NbNi3 (R-3m), (0001) surface, 12.8 Å film by r²SCAN+rVV10 → work function 5.01 eV
LaSc2Ga2 (I4/mmm), (100) surface, 6.6 Å film by rMS-RPBEl (remark: doubtful: it includes the strain energy of another functional's geometry) → surface energy 1.23 J/m²